Simulation summary

| Compound | System | Method | Remark | Minimum interatomic distance to Y [Å] |
|---|---|---|---|---|
| single Y impurity in hydrogenated a-SiC with 42% H | in the +1 charge state, mean over the most stable site of each cell | DFT (r2SCAN) | this method missed its lab check; the glass is a bond-switching model | 2.03 |